Crystal & Case & Theory & Remark & log10(r_net / s⁻¹) per site at 150 °C, competing reactions neglected & log10(r_net / s⁻¹) per site at 250 °C, competing reactions neglected & log10(r_net / s⁻¹) per site at 350 °C, competing reactions neglected \\
\hline
amorphous HfO2 with 6.7 OH per nm² & reaction HfCl4 → HfCl3* + Cl* at a full inhibitor layer of dichlorodimethylsilane (bound by SiMe2Cl2 + H* → SiC2H6Cl* + HCl; 3.3 per nm²), 1.19 nm² cell, gas at 10 Pa & transition-state theory on ωB97M-V//r2SCAN+rVV10 & not checked against measurements; an unconfirmed saddle; one patch of a glass that a learned potential made; the product can fall back, so it assumes a further step that takes 1 s; with estimated vibrations & -18.0 & -17.1 & -16.5 \\
clean W(110) & reaction HfCl4 → HfCl3* + Cl* at a full inhibitor layer of phenylphosphonic acid (bound by PhPO3H2 → PC6H6O3* + ½ H2; 2.0 per nm²), in-plane cell area 1.48 nm², pressure of the gas 10 Pa & transition-state theory on rev-vdW-DF2//r2SCAN+rVV10 & not checked against measurements; the product can fall back, so it assumes a further step that takes 1 s; with estimated vibrations & -4.1 & -6.0 & -7.2 \\
amorphous Si3N4 with 4.3×10¹⁴ cm⁻² NH2 and 4.3×10¹⁴ cm⁻² NH & reaction [C6H5O]* + Ru(EtCp)2 → EtCp* + [C6H5O]Ru(EtCp) (Ru(EtCp)2 = bis(ethylcyclopentadienyl)ruthenium) at a full inhibitor layer of phenol (bound by phenol → C6H5O* + H*; 1.7 per nm²), in-plane cell area 1.16 nm², pressure of the gas 10 Pa & transition-state theory on optB88-vdW//r2SCAN+rVV10 & not checked against measurements; from a constrained structure, not a true saddle; its edge-sharing tetrahedra may be unusually reactive; one patch of a glass that a learned potential made; the final products' energy is unknown; the slab has a lower form; with estimated vibrations & -51.5 & -41.5 & -35.1 \\
bare Cu(111) & reaction [C8H17O3P]H* + Hf(NMe2)4 → [C8H17O3P]Hf(NMe2)3* + HNMe2 (Hf(NMe2)4 = tetrakis(dimethylamido)hafnium) at a full inhibitor layer of octylphosphonic acid (bound by OctPO3H2 → PC8H18O3* + ½ H2; 5.4 per nm²), less one molecule per cell,, 1.48 nm² cell, gas at 10 Pa & transition-state theory on r2SCAN+rVV10 & not checked against measurements; from a constrained structure, not a true saddle; the final products' energy is unknown; the reference layer relaxed to a lower form; with estimated vibrations & -47.3 & -39.3 & -33.9 \\